DFT results

| compound | symmetry | case | theory | EA [eV] | experimental value |
|---|---|---|---|---|---|
| BN | P-6m2 | two-dimensional crystal, 1L | HSE06@PBE | 0.98 | BN (cubic, F-43m): electron affinity = -0.3 eV |
| ordered In0.25Ga0.5Al0.25As | R3m | (11-20) surface, t_film = 4.1 Å | GGA-PBE | 3.61 | - |